Computed values

According to r2SCAN meta-GGA, a Zn atom (bonded to 4 O; 3.18 Å from the defect) at interstitial H (charge -1; as H on metal; nearest metals Zn at 1.7 Å, In at 1.8 Å, Zn at 2.8 Å, In at 2.8 Å and Ga at 2.9 Å) in amorphous InGaZnO4 (a-InGaZnO4) (remark: not checked against measurements; a learned potential made the glass; usually not the lowest form at this charge; without the cell's charged background, about 0.2 eV higher per unit of positive charge; with the core hole its sign may differ) has an initial-state ΔBE(Zn 1s) vs. the Zn mean in the defect-free film of -0.51 eV and an initial-state Zn 1s core-level shift (CLS) from the same atom's binding energy in the pristine structure of -0.10 eV.
At the ωB97M-V//ωB97X-D3(BJ) level, dissociative electron ionisation of an isolated FeCl2 molecule giving neutral FeCl, Cl⁺ and 2 outgoing electrons (remark: not checked against measurements; a ground state's spin is unsure) shows a thermodynamic threshold (T = 0 K) of 17.79 eV.
According to HSE06 hybrid DFT, a missing O atom (VO) in monoclinic HfO2 [P2_1/c] (lowest-energy configuration for each charge state) (remark: the supercell may bias an open shell's anisotropy; not checked against measurements) has a minimum principal component of the elastic dipole tensor, charge state +1, Fermi level at the valence band maximum (positive for expansion) of -4.3 eV, an intermediate principal value of the elastic dipole tensor (positive = expansive) for charge state +1, Fermi level at the VBM of -1.3 eV and a maximum principal elastic dipole, charge +1, EF − E_VBM = 0 (positive for expansion) of 0.2 eV.
At the RPBE//r2SCAN+rVV10 level, the etch step CH3F(g) → CH3 (on 1 O) + F (on 1 Ti) (CH3F breaking its C-F bond) on clean rutile TiO2(110) surface (in-plane supercell area: 1.15 nm2) (remark: not checked against measurements; sensitive to the slab's thickness) shows an activation energy from the adsorbed state of 2.00 eV, a saddle-point energy relative to the separated reactants of 1.97 eV and an Ea,rev of 2.93 eV.
At the vdW-DF-cx level, the bcc W(110) / one sheet of 2H-TaS2 / bcc W(110) junction (stack given bottom to top, 11:8:11 coincidence cells, strain up to 2%, sequential in-plane rotations 11° then 11° of the close-packed rows relative to the layer below, sheet referenced to its zigzag rows) (remark: the same calculation in r2SCAN missed its lab check; an idealized interface) shows a work of adhesion (between the 2H-TaS2 and the upper W) of 2.03 J/m².
According to PBE0-D3(BJ)//ωB97X-D3(BJ), ion-pair production in the gas phase (e + TeBr(NH2) → TeBr⁺ + NH2⁻ + e) (remark: not checked against measurements) has a thermodynamic threshold (T = 0 K) of 10.37 eV.
At the r2SCAN+rVV10 level, B-doped wurtzite Al0.67Sc0.33N with B on 16.7% of cation sites ((0001)-oriented film at +2% biaxial strain, single Al24Sc16B8N48 special quasirandom structure) shows a mean Born effective charge of nitrogen at right angles to the c axis of -2.79 e and a mean transverse (Born) effective charge Z*T of N for displacement and polarization along c of -2.96 e.
According to r2SCAN ΔSCF on r2SCAN+rVV10 geometries, an O atom (bonded to Ru) of intact adsorbed RuO4 on pristine iridium (111) substrate (adsorbed at an areal density of 0.98/nm²) (remark: its lab check passed, but had no case like this; at best metastable, as a reacted form is lower) has an O 1s core-electron binding energy (CEBE) from EF on a scale anchored to one measured line of 529.11 eV.
According to r2SCAN-D4/SMD//B3LYP-D4 with no outer waters, the aqueous conversion of [Zn(H2PO4)2(H2O)3] (trigonal bipyramidal, singlet, ligand bound by 2 phosphoryl O, protonated at phosphoryl O ×4) to [Zn(H2PO4)2(H2O)4] (octahedral, singlet, ligand bound by 2 phosphoryl O, protonated at phosphoryl O ×4) (balanced by liquid water; ligand, in any protonation state: phosphate) (remark: not checked against measurements) has a standard free energy change ΔG° at 25 °C of 2.0 kJ/mol.
At the PBE0-D3(BJ)/SMD//B3LYP-D4 with 12 explicit outer waters level, [AlF2(H2O)4]⁺(aq) = [AlF2(OH)(H2O)3](aq) + H⁺(aq) (remark: the same calculation in ωB97M-V/SMD missed its lab check; the method's mean absolute error on like measurements is 2.2 log units) shows a −log Ka at 25 °C of 5.5.
According to harmonic transition-state theory on RPBE//rev-vdW-DF2, the reaction Ru(EtCp)(dmpd)* → Ru(cyclo[C(CHCH3)CHCHCHCH])(dmpd)* + H* on Ru(0001) precovered with 3.8 NH per nm² (1.59 nm² cell, dmpd: 2,4-dimethylpentadienyl) (remark: may be too fast, as any rise to the separated fragments isn't counted; the reactant is unbound in this method, so this means little) has a log10(kf/s⁻¹) at 200 °C of 4.7, a log10(kf/s⁻¹) at 300 °C of 6.2 and a log10(kf/s⁻¹) at 400 °C of 7.2.
At the a collision-limit estimate on PBE0-D3(BJ) level, the gas-phase reaction Zr(SiMe3)(OMe)3 → Zr(OMe)3 + SiMe3 (remark: not checked against measurements) shows a maximum possible log10 k∞ at 200 °C, k∞ in s⁻¹ of -7.1, a maximum possible log10 k∞ at 300 °C, k∞ in s⁻¹ of -2.5 and a maximum possible log10 k∞ at 400 °C, k∞ in s⁻¹ of 0.7.